First-principles data

amorphous Al0.4Sn0.3In0.2Ga0.1O1.65 by r2SCAN meta-GGA (remark: a learned potential made the glass) -> static dielectric constant 13.0
amorphous Al0.42Mg0.34Ti0.16Hf0.08O1.45 by r2SCAN meta-GGA (remark: a learned potential made the glass) -> static dielectric constant 11.6
amorphous B-H-N (27 at.% H and 27 at.% N, balance B, 2.744 g/cc) by r2SCAN meta-GGA (remark: a learned potential made the glass) -> static dielectric constant 8.95
amorphous Hf0.8Y0.11Ti0.09O1.94 by r2SCAN meta-GGA (remark: a learned potential made the glass) -> static dielectric constant 19.0
amorphous Zn0.75Hf0.25O1.25 by r2SCAN meta-GGA (remark: a learned potential made the glass) -> static dielectric constant 15.3
amorphous Al0.57Si0.24Hf0.19O1.715 by r2SCAN meta-GGA (remark: a learned potential made the glass) -> static dielectric constant 8.97
amorphous Ga0.79Si0.21O1.6 by r2SCAN meta-GGA (remark: a learned potential made the glass) -> static dielectric constant 9.28
amorphous Zn0.66Si0.26W0.08O1.42 by r2SCAN meta-GGA (remark: a learned potential made the glass) -> static dielectric constant 9.80
amorphous Si36Al35Hf29 oxide by r2SCAN meta-GGA (remark: a learned potential made the glass) -> static dielectric constant 9.43
amorphous Ba0.4La0.34Si0.26O1.43 by r2SCAN meta-GGA (remark: a learned potential made the glass) -> static dielectric constant 16.9
amorphous La oxynitride with 21% N by r2SCAN meta-GGA (remark: a learned potential made the glass) -> static dielectric constant 26.7
SnO2-Ga2O3-SiO2 glass (molar ratio 67.9:19:13.1) by r2SCAN meta-GGA (remark: a learned potential made the glass) -> static dielectric constant 12.5
amorphous hafnium magnesium oxynitride (Mg/(Hf+Mg) = 0.2, N/(N+O) = 0.41) by r2SCAN meta-GGA (remark: a learned potential made the glass) -> static dielectric constant 23.0
amorphous Zr0.29Pb0.21La0.19Te0.31O1.695 by r2SCAN meta-GGA (remark: a learned potential made the glass) -> static dielectric constant 18.1
amorphous silicon zirconium boron oxynitride (Zr/(Si+Zr+B) = 0.18, B/(Si+Zr+B) = 0.05, N/(N+O) = 0.26) by r2SCAN meta-GGA (remark: a learned potential made the glass) -> static dielectric constant 6.93
amorphous In0.53Ge0.28Ga0.19O1.64 by r2SCAN meta-GGA (remark: a learned potential made the glass) -> static dielectric constant 12.8
amorphous Zn55Ga32In13 oxide by r2SCAN meta-GGA (remark: a learned potential made the glass) -> static dielectric constant 13.3
amorphous Hf0.64Ti0.36O2 by r2SCAN meta-GGA (remark: a learned potential made the glass) -> static dielectric constant 21.9
amorphous Ta0.66Hf0.28Zr0.06O2.33 by r2SCAN meta-GGA (remark: a learned potential made the glass) -> static dielectric constant 18.6
amorphous Si84Mg16 oxynitride with 69% N by r2SCAN meta-GGA (remark: a learned potential made the glass) -> static dielectric constant 7.89
amorphous Zr0.33Ti0.3Hf0.23Al0.14O1.93 by r2SCAN meta-GGA (remark: a learned potential made the glass) -> static dielectric constant 20.2
amorphous silicon magnesium aluminum strontium oxynitride (Mg/(Si+Mg+Al+Sr) = 0.18, Al/(Si+Mg+Al+Sr) = 0.12, Sr/(Si+Mg+Al+Sr) = 0.08, N/(N+O) = 0.18) by r2SCAN meta-GGA (remark: a learned potential made the glass) -> static dielectric constant 6.99
amorphous Al0.71Mg0.2Y0.09O1.4 by r2SCAN meta-GGA (remark: a learned potential made the glass) -> static dielectric constant 9.14
amorphous Si–C–N (46 at.% Si, 20 at.% C and 34 at.% N, 2.993 g/cc) by r2SCAN meta-GGA (remark: a learned potential made the glass) -> static dielectric constant 10.4
amorphous Hf0.3Zn0.27Sn0.25Ga0.18O1.64 by r2SCAN meta-GGA (remark: a learned potential made the glass) -> static dielectric constant 15.5
amorphous Al0.49La0.36Ta0.15O1.65 by r2SCAN meta-GGA (remark: a learned potential made the glass) -> static dielectric constant 16.3
amorphous Si0.3Ga0.29Sn0.21In0.2O1.755 by r2SCAN meta-GGA (remark: a learned potential made the glass) -> static dielectric constant 10.0
amorphous Ge0.4Te0.35S0.25 by r2SCAN meta-GGA (remark: a learned potential made the glass) -> static dielectric constant 20.3
amorphous Sn58In24Mg18 oxide by r2SCAN meta-GGA (remark: a learned potential made the glass) -> static dielectric constant 15.7
amorphous In64Al20Ga16 oxide by r2SCAN meta-GGA (remark: a learned potential made the glass) -> static dielectric constant 13.7
amorphous Hf0.6Sr0.21Ti0.1Zr0.09O1.79 by r2SCAN meta-GGA (remark: a learned potential made the glass) -> static dielectric constant 17.5
amorphous Sn0.76Hf0.24O2 by r2SCAN meta-GGA (remark: a learned potential made the glass) -> static dielectric constant 14.6